Calculated properties

With LDA, we obtain for KH₄WNS₄ [No. 82] a ΔHf of -0.7 eV atom⁻¹.
Calculations on BaLaSi₂ (barium lanthanum silicide) [No. 63] with PBEsol yield a ΔHf of -0.6 eV atom⁻¹.
With optB86b-vdW, we obtain for HfNbTi₂C₄ (hafnium niobium titanium carbide) [No. 10] a ΔHf of -0.9 eV atom⁻¹.
With r2SCAN, we obtain for Zr₄Te₃S [No. 6] a ΔHf of -1.1 eV atom⁻¹.